First-principles data

Cs₄IrO₄ (#12) / PBEsol / V/N: 24.0 Å³/atom
BaCo₃O₅Sr (#44) / PET-OMat-S (machine-learned potential) / V/N: 13.9 Å³/atom
Co₂Ge₂Lu (#139) / r2SCAN+rVV10 / V/N: 14.9 Å³/atom
AuNi₈PdV₂ (#115) / PBEsol / V/N: 11.6 Å³/atom
InAlSe2 (Cc) / PBEsol / V/N: 25.8 Å³/atom
Ag₂Pd₅ (#15) / r²SCAN / V/N: 15.6 Å³/atom
Ag2ZnSnO4 (Pc) / SevenNet-0 (machine-learned potential) / V/N: 15.7 Å³/atom
Y6Ga6SeS2 (C2/m) / PET-MAD-S 1.6 (machine-learned potential) / V/N: 21.6 Å³/atom